DFT results

Calculations on gaseous VH(vinyl)3 (name: hydridotrivinylvanadium) with ωB97M-V//ωB97X-D3(BJ) yield an energy change of the cation on relaxation from the neutral geometry (with rearrangement) of -3.31 eV and an anion energy change on relaxation from the neutral geometry (with rearrangement) of -1.33 eV.